Computed values

We ran r²SCAN on ZnMg<sub>2</sub>Ba (R3m, #160) and found that its basal-plane resistivity due to electron-phonon scattering at 300 K is 39.33 μΩ cm, its phonon-limited electrical resistivity ρ<sub>c</sub> at 300 K is 122.2 μΩ cm, its λ<sub>e</sub>-ph is 0.647 and its 300 K electron mean free path is 4.205 nm.

When CdAt<sub>2</sub> (R-3m, #166) is calculated with PET-MAD-S 1.6+D3(BJ) (machine-learned potential), the incompressibility is 18 GPa.

When Ni4InGe3 (Im-3m) is calculated with GGA-PBEsol, the DOS near E<sub>F</sub> (about ±0.2 eV) is 0.486 states/eV per atom, the isotropic shear modulus μ (Hill approximation) is 23.87 GPa, the Young's modulus (Voigt–Reuss–Hill average) is 67.90 GPa, the elastic tensor component C<sub>11</sub> is 174.2 GPa, the elastic tensor component C<sub>12</sub> is 132.2 GPa and the elastic tensor component C<sub>44</sub> is 26.01 GPa.

When GeSi<sub>7</sub>C<sub>2</sub> (R3m, #160) is calculated with PET-MAD-S 1.6 (machine-learned potential), the V/N is 16 Å³/atom.

We ran HSE06 on NbHfCo<sub>4</sub>Si<sub>4</sub> (Cmmm, #65) (+2.4% [100] uniaxial strain) and found that its V/N is 13 Å³/atom.

We ran GGA-PBEsol on Ga<sub>2</sub>Ir<sub>2</sub>Sc (I4/mmm, #139) (lattice fixed to that of LaIr<sub>2</sub>Ga<sub>2</sub>) and found that its mean nearest-neighbour (NN) spacing is 2.635 Å and its average of the 16 shortest interatomic distances from the Sc site is 3.286 Å.

We ran r2SCAN-L on BiBa<sub>4</sub>AsO<sub>8</sub> (Cmmm, #65) (+0.75% [100] uniaxial strain) and found that its strain energy E<sub>s</sub> is 0.292 meV atom⁻¹ and its σ (uniaxial, tension positive) is 0.924 GPa.

We ran LDA on YScAg2S4 (Cmm2) and found that its V/N is 19 Å³/atom.

We ran r²SCAN on PtCo<sub>2</sub>Ti (P4/mmm, #123) (remark: doubtful; without LO-TO splitting) and found that its highest optical phonon frequency at Γ is 260 cm^-1.

We ran HSE06 on GaMn<sub>2</sub>Ta (P4/mmm, #123) and found that its calculated energy gap is 0.0 eV.

We ran r²SCAN on CuMo (P6<sub>3</sub>/mmc, #194) and found that its resistivity–mean free path product in the basal plane is 8.385 10⁻¹⁶ Ω m² and its product of resistivity and electron mean free path along the c direction is 7.292 10⁻¹⁶ Ω m².

We ran GGA-PBEsol on ZnGaInO<sub>4</sub> (R3m, #160) (under biaxial strain of -1% in the (0001) plane) and found that its V/N is 12 Å³/atom.